Computed values

diamond cubic Si, Tl_Si defect, charge 0, spin 1/2, about C3v symmetry, nucleus: Si with 4 Si at 2.35 to 2.36 Å, 3.71 Å from the atom with the most spin, mean of 3 alike | r²SCAN on HSE06 geometries (remark: probably depends on the cell's size; the isotropic part lacks core polarization) | isotropic ²⁹Si hyperfine coupling a -11.4 MHz | axial ²⁹Si hyperfine coupling b (A∥ = a + 2b) -4.18 MHz
β-Si3N4, O_N defect, charge -2, spin 1/2, on the N site with 3 Si at a mean 1.74 Å, about C1 symmetry, nucleus: Si with 1 O at 1.65 Å and 3 N at 1.75 to 1.82 Å, with the most spin | r²SCAN on HSE06 geometries (remark: this charge is never the stable one; the isotropic part lacks core polarization) | isotropic ²⁹Si hyperfine coupling a -282 MHz | axial ²⁹Si hyperfine coupling b (A∥ = a + 2b) -26.1 MHz
4H-SiC [P63mc], F on C's site, 4H polytype, charge +2, spin 1/2, on the quasi-cubic site of C, about Cs symmetry, nucleus: Si with 4 C at 1.88 to 1.89 Å, 3.14 Å from the atom with the most spin | HSE06 (remark: this charge is never the stable one; the isotropic part lacks core polarization) | isotropic ²⁹Si hyperfine coupling a -108 MHz | axial ²⁹Si hyperfine coupling b (A∥ = a + 2b) -1.19 MHz
quartz (SiO2) [P3221], N_O-C_O associate, charge 0, spin 1/2, about C1 symmetry, nucleus: Si with 3 O at 1.61 to 1.63 Å and 1 N at 1.76 Å, 2.94 Å from the atom with the most spin | PBEsol on HSE06 geometries (remark: the isotropic part lacks core polarization) | isotropic ²⁹Si hyperfine coupling a -9.44 MHz | axial ²⁹Si hyperfine coupling b (A∥ = a + 2b) -2.44 MHz